Computed values

DFT (r2SCAN) run on (010)-oriented MgZn2Se3 surface (No. 9), MgZnSe2 termination above Zn2Se2, from the bulk band edges finished: ionization energy = 6.1 eV
hybrid DFT (HSE06) run on (10-11)-oriented Sr5As3H surface (No. 193), half a layer of Sr2H termination above As, from the bulk band edges finished: ionization energy = 3.0 eV
r2SCAN+U run on FeHfSbO6 (P42nm), (100) surface, ending in 3 O over FeHfSb, from the bulk band edges finished: ionization energy = 8.2 eV
hybrid DFT (HSE06) run on (10-12)-oriented Ba3O2S surface (No. 164), Ba termination above O, from the bulk band edges finished: ionization energy = 4.2 eV
hybrid DFT (HSE06) run on (100)-oriented C10H8ClMnN3O2 surface (No. 2), 2 H termination above H, from the bulk band edges finished: ionization energy = 5.6 eV
r2SCAN+rVV10 run on (310)-oriented Ca3PI3 surface (No. 214), half a layer of Ca2P2I2 termination above Ca, from the bulk band edges finished: ionization energy = 5.0 eV
hybrid DFT (HSE06) run on (011)-oriented AgMnSnS4 surface (No. 74), half a layer of Sn termination above Ag, from the bulk band edges finished: ionization energy = 5.9 eV
DFT (r2SCAN) run on BaMo3O10 (P21/c), (100) surface, ending in 2 O over O, from the bulk band edges finished: ionization energy = 7.6 eV
hybrid DFT (HSE06) run on (11-20)-oriented CdSe surface (No. 186), CdSe termination above CdSe, from the bulk band edges finished: ionization energy = 6.3 eV; vs measured: CdSe (wurtzite, P63mc): ionisation energy 6.62 eV (photothreshold)
hybrid DFT (HSE06) run on (100)-oriented Ag2GeTeS2 surface (No. 44), Ag2GeTeS2 termination above Ag2GeTeS2, from the bulk band edges finished: ionization energy = 5.6 eV
hybrid DFT (HSE06) run on (01-120)-oriented HgIn4P4S surface (No. 160), Hg termination above In4P4S, from the bulk band edges finished: ionization energy = 5.5 eV
r2SCAN+rVV10 run on (001)-oriented PdSiS3 surface (No. 12), S termination above Si, from the bulk band edges finished: ionization energy = 6.2 eV
r2SCAN+rVV10 run on (111)-oriented cubic BaCl2 surface, Cl termination above Ba, from the bulk band edges finished: ionization energy = 7.6 eV
hybrid DFT (HSE06) run on (210)-oriented Mg3CdTe4 surface (No. 215), Cd (out of MgCd) termination above half a layer of Te, half a layer of Mg and 2 Te, from the bulk band edges finished: ionization energy = 6.0 eV
hybrid DFT (HSE06) run on (100)-oriented LiInNb3Cl9 surface (No. 2), Li termination above In, from the bulk band edges finished: ionization energy = 5.1 eV
hybrid DFT (HSE06) run on (001)-oriented La2CuS4 surface (No. 14), S termination above Cu, from the bulk band edges finished: ionization energy = 6.3 eV